Compound & Space group & Method & Hole effective mass mh* at 23° from [010] [m0] & m*h (26° off [111]) [m0] & m*h (10° off [11−1]) [m0] \\
\hline
C3BiH9 & P-1 & r²SCAN+rVV10 & 1.7 & 2.2 & 5.8 \\